DFT results

F-terminated α-cristobalite SiO2(101) (4.9 F nm⁻²), etch step (*O)3SiF + H(g) → (*O)2SiF• + *OH (H• breaking the Si-O back bond, from the O side), 1.63 nm² cell / transition-state theory on r2SCAN+rVV10 (remark: this method missed its lab check on barriers; a lower path may exist; semilocal DFT tends to lower or remove radicals' barriers) / log10 of the reaction rate per free site in s⁻¹ from the gas phase at 1 Torr and 25 °C -22.3 / log10 of the reaction rate per free site in s⁻¹ from the gas phase at 1 Torr and 250 °C -10.5 / log10 of the reaction rate per free site in s⁻¹ from the gas phase at 1 Torr and 600 °C -4.2
otherwise H-terminated Ge(001)-(2×1), reaction Sb(CH3)3(g) → Sb(CH3)2* + CH3* (dissociative adsorption) at the two atoms of one dimer (bare Ge and bare Ge), 2.56 nm² cell / transition-state theory on HSE06-D3(BJ)//r2SCAN+rVV10 with a ωB97M-V cluster correction (remark: r2SCAN+rVV10 missed its lab check on barriers; one fragment hasn't reached its own site) / log10 of the reaction rate per free site in s⁻¹ from the gas at 1 Torr and 400 °C -1.1 / log10 of the reaction rate per free site in s⁻¹ from the gas at 1 Torr and 500 °C -0.8 / log k (base 10, s⁻¹) referenced to the adsorbed state, T = 300 °C -2.5 / log k (base 10, s⁻¹) referenced to the adsorbed state, T = 400 °C -0.3 / log k (base 10, s⁻¹) referenced to the adsorbed state, T = 500 °C 1.4